DFT results

Q: What does DFT-PBEsol give for Nb3Ta3As3Sb2P (C2) (under 6 GPa pressure) (remark: without LO-TO splitting)?
A: The highest zone-center phonon frequency is 382 cm⁻¹.

Q: What does DFT-PBEsol give for AlFeGe (P4/nmm) (sheared by +2.25% between the [110] and [001] axes) (remark: without LO-TO splitting)?
A: The highest zone-center phonon frequency is 360 cm⁻¹.

Q: What does MACE-MPA-0 (machine-learned potential) give for AuFe4Sc (F-43m) (remark: without LO-TO splitting)?
A: The highest zone-center phonon frequency is 225 cm⁻¹.

Q: What does PET-MAD-S 1.6 (machine-learned potential) give for AlInSc2N4 (C2/m) (uniaxial strain ε = -1.6% along [100]) (remark: without LO-TO splitting)?
A: The highest zone-center phonon frequency is 693 cm⁻¹.